Simulation summary

amorphous InZnO_x (In/Zn = 1/5), O atom (bonded to 4 Zn at 1.94 to 2.14 Å), defect-free, melt-quenched sample 4 / LAK on r²SCAN geometries (remark: such values missed their lab check; a learned potential made the glass) / ¹⁷O QCC (C_Q): 1.19 MHz
OCHCC(O)O on Ir(100) / r²SCAN+rVV10//rev-vdW-DF2 (remark: the same calculation in rev-vdW-DF2 missed its lab check) / ΔEf (vs. H2O(g), CH4(g), H2(g)): 3.90 eV
the aqueous cleavage of the Si-N bond of Si(NH2)(OH)2-NHSiH3 (a cluster model of silicon nitride) by H2PO4⁻, 3 further explicit waters, etchant at 1 mol/L, associative path / LC-ωPBE-D3(BJ)/SMD//B3LYP-D4 (remark: this method missed its lab check) / free energy of the product complex with respect to the isolated reactants at 25 °C: -25.0 kJ mol⁻¹
Nb2N [P-31m], dissolved Ca, rich limits set by the pure elements or spontaneous vacancies, ignoring other compounds / optB86b-vdW on r²SCAN geometries (remark: the same calculation in r2SCAN missed its lab check) / Q (V_Nb mechanism, equilibrium, Nb-rich, from the most stable site): 6.24 eV / equilibrium activation energy for diffusion by the Nb vacancy mechanism, relative to its most stable site (N-rich limit): 4.66 eV